Simulation summary

## Si(110)–SiO2 interface, Si dangling bond (backed by three O) (charge +1; 4.0 Å into the amorphous SiO2 from the interface; nearest its centre are Si at 0.0 Å, O at 1.6 Å and O at 1.6 Å) in a stack
PBEsol on HSE06 geometries results
remark: atoms' shifts narrowly missed their lab check; one small model of the interface; atoms move off their sites
initial-state Si 2p binding-energy shift caused by the defect (one atom 0.0 Å from the defect's centre): 2.06 eV
initial-state O 1s binding-energy shift caused by the defect (one atom 1.6 Å from the defect's centre, the 3rd highest in value of 3 sorts there): 0.94 eV
initial-state O 1s binding-energy shift caused by the defect (one atom 1.6 Å from the defect's centre, the 2nd highest in value of 3 sorts there): 1.05 eV
initial-state O 1s binding-energy shift caused by the defect (one atom 1.6 Å from the defect's centre, the highest in value of 3 sorts there): 1.12 eV
initial-state O 1s binding-energy shift caused by the defect (one atom 1.8 Å from the defect's centre): 3.14 eV
initial-state Si 2p binding-energy shift caused by the defect (one atom 2.9 Å from the defect's centre): 0.81 eV

## HfO2 on SiO2/Si(110), Si dangling bond (backed by three Si, a centre of the Pb family) (charge 0; spin moment 1 μB; 0.9 Å into the Si from the Si/SiO2 interface at the channel's lower face; nearest its centre are Si at 0.0 Å, Si at 2.3 Å and Si at 2.3 Å) in a stack
PBEsol on HSE06 geometries results
remark: atoms' shifts narrowly missed their lab check; one small model of the interface
initial-state Si 2p binding-energy shift caused by the defect (one atom 0.0 Å from the defect's centre): 0.22 eV
initial-state Si 2p binding-energy shift caused by the defect (one atom 2.3 Å from the defect's centre, the lower in value of 2 sorts there): -0.01 eV
initial-state Si 2p binding-energy shift caused by the defect (mean over 2 atoms 2.3 Å from the defect's centre, the higher in value of 2 sorts there): 0.07 eV
initial-state O 1s binding-energy shift caused by the defect (one atom 3.1 Å from the defect's centre): 0.00 eV
initial-state O 1s binding-energy shift caused by the defect (mean over 2 atoms 3.3 Å from the defect's centre): 0.03 eV
initial-state Si 2p binding-energy shift caused by the defect (one atom 3.6 Å from the defect's centre): 0.02 eV